When Ni2RhZn3 (Cmmm) is calculated with r²SCAN, the colour CIELAB (L*) is 81, the colour CIELAB (a*) is -1, the colour CIELAB (b*) is 6 and the colour CIELAB (C*) is 6.

When C<sub>16</sub>H<sub>24</sub>N<sub>6</sub>O<sub>8</sub> (No. 2) is calculated with r²SCAN+rVV10 shifted to the HSE06 gap, the refractive index at long wavelengths is 1.68, the electronic permittivity is 2.82, the refractive index at 589 nm is 1.71, the birefringence at long wavelengths is 0.294, the birefringence at 589 nm is 0.322 and the Abbe number is 36.